First-principles data

Q: What does r²SCAN give for V3C2As2 [P63/mmc]?
A: The theoretical density is 6.38 g/cm³, the E_hull (compound itself excluded from the hull) is 178 meV per atom, the E_coh per atom is 5.36 eV atom⁻¹ and the DOS at E_F is 0.50 per eV per atom.

Task: estimate the r²SCAN result for Sc3GeN2 [P63/mmc].
Answer: theoretical density 4.66 g/cm³, E_hull (compound itself excluded from the hull) 47 meV per atom, E_coh per atom 5.96 eV atom⁻¹ and DOS at E_F 0.18 per eV per atom